First-principles data

* monoclinic WTaSe₄ (space group C2/m), +2% uniaxial strain along [001]: vdW-DF (remark: doubtful) electronic density of states near the Fermi level (within about 0.4 eV) 0.455 states/eV per atom
* Sm2NiPtO6 (space group P21/c): PBE+U cell volume per atom 12.2 Å^3/atom
* trigonal SnNiAuBi (space group P3m1): DFT-PBEsol electronic density of states near the Fermi level (within about 0.2 eV) 0.512 states/eV per atom, average vF 7.004 10⁵ m/s
* hexagonal TiSSe (space group P6₃mc): PW91 electronic density of states near the Fermi level (within about 0.2 eV) 0.269 states/eV per atom
* trigonal AlGa₄InN₆ (space group P3m1), -1% uniaxial strain along [0001]: revPBE electron effective mass m* 0.18 m_e
* trigonal ordered Hg₀.₂₅Zn₀.₇₅S (space group P3m1), -0.75% biaxial strain in the (0001) plane: PET-OMat-S (machine-learned potential) cell volume per atom 21.5 Å^3/atom
* monoclinic MnCdTe₂ (space group Cm), +0.75% biaxial strain in the (001) plane: DFT-PBEsol cell volume per atom 32.0 Å^3/atom
* rhombohedral TiTaSi₂ (space group R3̄m), -3% biaxial strain in the (0001) plane, other dimensions held: DFT-PBEsol mean nearest-neighbor separation 2.472 Å, shortest Ti–X distance (X in the first shell) 2.458 Å, longest Ti bond length in the first coordination shell 2.458 Å
* beta-NiZn (space group Pm-3m): AM05 computed bandgap energy 0.00 eV
* monoclinic Sn₂CSiO₈ (space group C2), +1% biaxial strain in the (100) plane: DFT-PBE (remark: doubtful) mh* (harmonic average over directions) 6.221 m_e
* orthorhombic PtCo₂Mn (space group Pmm2): DFT (LDA) magnetic moment per atom 1.50 μB/atom
* tetragonal Al₂IrMn (space group P4/mmm), on the lattice of MnNiAl2: rVV10 computed bandgap energy 0.00 eV
* CdInNH2 (space group P-6m2): rev-vdW-DF2 E_f 0.72 eV atom⁻¹
* trigonal ordered W₀.₂₅Mo₀.₇₅S₀.₇₅Se₁.₂₅ (space group P3m1), +1.5% biaxial strain in the (0001) plane: PET-MAD-S 1.6+D3(BJ) (machine-learned potential) cell volume per atom 20.0 Å^3/atom
* Cd4Se3Te (space group P3m1): DFT (r2SCAN) lattice parameter a 4.415 Å, c-axis length 14.41 Å, density 5.559 g/cc, mean nearest-neighbor separation 2.678 Å
* tetragonal Fe₄ZrSi₂ (space group P4₂/mnm): DFT-PBE cell volume per atom 12.7 Å^3/atom
* tetragonal TiLaSi (space group I4₁md): DFT-PBE E_f -0.27 eV atom⁻¹
* triclinic Si₂GeN₄ (space group P1), +1% uniaxial strain along [010], other dimensions held: HSE06@PBE computed minimum direct energy gap 5.205 eV
* rhombohedral Ge₃Si₁₁ (space group R3m): SevenNet-l3i5 (machine-learned potential) (remark: without LO-TO splitting) highest phonon wavenumber at q = 0 (without LO–TO splitting) 443 cm⁻¹
* rhombohedral GaInS₃ (space group R3c), -1.5% biaxial strain in the (0001) plane: DFT (r2SCAN) lattice parameter a 6.290 Å, c-axis length 17.35 Å, density 4.705 g/cc, mean nearest-neighbor separation 2.400 Å, shortest Ga–X distance (X in the first shell) 2.366 Å, longest Ga bond length in the first coordination shell 2.611 Å
* Cs2CuSbF6 (space group P4/mmm): SevenNet-0 (machine-learned potential) bulk modulus B0 30 GPa
* W3ReS8 (space group P-6m2), at 4.5 GPa: rVV10 electronic density of states near the Fermi level (within about 0.4 eV) 0.253 states/eV per atom
* AgAu2 (space group Immm), -1.5% biaxial strain in the (001) plane: DFT-PBEsol cell volume per atom 16.7 Å^3/atom
* monoclinic NbTiGe₂Si₂ (space group C2): DFT-PBE density 6.167 g/cc, mean nearest-neighbor separation 2.599 Å, lattice parameter a 4.933 Å, unit-cell parameter b 8.524 Å, c-axis length 5.022 Å, interaxial angle β in the conventional cell 119.2 °